Simulation summary

Al₃PAs₂ (space group I4̄m2) was studied in GGA-PBE, where its crystallographic density D_x equals 3.204 g/cc, its mean nearest-neighbour (NN) spacing equals 2.439 Å, its lattice parameter a equals 4.000 Å, its cell parameter along the c axis equals 16.96 Å and its mean distance d_avg of the 4 nearest atoms from the Al site equals 2.449 Å.
Within MACE-MPA-0+D3(BJ) (machine-learned potential), InGaP2 (space group Pmn21) (-2% uniaxial strain along [100]) is found to have a V/N of 23 Å³ per atom.